W at the Σ9 (221)[1-10] symmetric tilt grain boundary in fcc Ir, one solute atom per 0.89 nm² by r2SCAN (remark: not checked against measurements) -> ΔE_seg,FS from substitutional bulk Ir, minimum-energy site on either fracture surface, negative if bound -0.41 eV
tin at the coincidence-lattice interface of iridium (111) with the tantalum-terminated (0001) face of WC-type TaN, interfacial solute density of one atom per 1.02 nm², 16:13 surface cells in coincidence at 13.9°, TaN side strained by 2.7% and 2.7% by r2SCAN (remark: not checked against measurements; an idealized interface, with no sites tried inside the TaN; the host has moments that may be an artifact; the conductor would break within itself first) -> surface segregation energy E_seg^surf relative to substitution in bulk Ir, solute on the TaN fracture surface (negative if bound) -1.87 eV